Pb4SSe4Zn (space group No. 44) by GGA-PBEsol (remark: without LO-TO splitting) -> highest Γ-point phonon frequency 189 cm⁻¹
Au3Nb4 (space group No. 191), lattice fixed to that of Nb4Cu3 by r²SCAN (remark: without LO-TO splitting) -> highest Γ-point phonon frequency 369 cm⁻¹
chalcopyrite-type CuN2P, -0.8% biaxial strain parallel to (110) by r²SCAN (remark: without LO-TO splitting) -> highest Γ-point phonon frequency 1028 cm⁻¹
KLiO2Tl2 (space group No. 8) by r2SCAN+D3(BJ)-ATM (remark: without LO-TO splitting) -> highest Γ-point phonon frequency 445 cm⁻¹
AlHfSi (space group No. 43) by GGA-PBEsol (remark: without LO-TO splitting) -> highest Γ-point phonon frequency 333 cm⁻¹
AlGa3Mg2O8 (space group No. 166), under +4.5% shear between [11-20] and [1-100] by r²SCAN (remark: without LO-TO splitting) -> highest Γ-point phonon frequency 719 cm⁻¹
BaNNbO2 (space group No. 99) by PET-OMAD-S (machine-learned potential) (remark: without LO-TO splitting) -> highest Γ-point phonon frequency 716 cm⁻¹
Mo6RuNi (space group Pm-3) by HSE06 (remark: without LO-TO splitting) -> highest Γ-point phonon frequency 250 cm⁻¹
BeS (space group No. 164), -3% biaxial strain parallel to (0001) by HSE06+D3 (remark: without LO-TO splitting) -> highest Γ-point phonon frequency 671 cm⁻¹
HfSe3 (space group No. 11), under +1.5% shear between [100] and [010] by HSE06+D3(BJ) (remark: without LO-TO splitting) -> highest Γ-point phonon frequency 301 cm⁻¹ [observed: unstrained HfSe3 (P21/m): highest zone-centre phonon 296 cm⁻¹ (298 K, Ag mode, Raman)]
AgBr2K (space group No. 129) by PBEsol+D3(BJ) (remark: without LO-TO splitting) -> highest Γ-point phonon frequency 194 cm⁻¹
CaO8SZr2 (space group No. 65) by MACE-MPA-0 (machine-learned potential) (remark: without LO-TO splitting) -> highest Γ-point phonon frequency 734 cm⁻¹
BeBi2Cs4 (space group No. 166) by SG4 (remark: without LO-TO splitting) -> highest Γ-point phonon frequency 649 cm⁻¹
AgBaCaIrN (space group No. 74) by GGA-PBEsol (remark: without LO-TO splitting) -> highest Γ-point phonon frequency 880 cm⁻¹
Nb4InC2Te (space group P-6m2) by GGA-PBEsol (remark: without LO-TO splitting) -> highest Γ-point phonon frequency 629 cm⁻¹
Ga2Pt2ScSr (space group No. 164) by PET-MAD-S 1.6 (machine-learned potential) (remark: without LO-TO splitting) -> highest Γ-point phonon frequency 224 cm⁻¹